Calculated properties

Calculations on a Si dopant on an O site (Si_O) in cuprite (red copper oxide) with r²SCAN yield a nearest-neighbor Si-Cu distance (charge state -1) of 2.19 angstrom, a distance of the Si atom from the lattice site, charge -1 of 0.44 angstrom, a nearest-neighbor Si-Cu distance (charge state -2) of 2.19 angstrom and a distance of the Si atom from the lattice site, charge -2 of 0.27 angstrom.